Calculated properties

We ran PBEsol on Ge substituting for Al in ScIn2AlN4 (P2/m) (1 in 4) and found that its substitution energy is 3.10 eV. When P substituting for Te in Cd3HgSe2Te2 (Amm2) (1 in 8) is calculated with vdW-DF2 (remark: doubtful: it includes the strain energy of another functional's geometry), the substitution energy is 1.30 eV.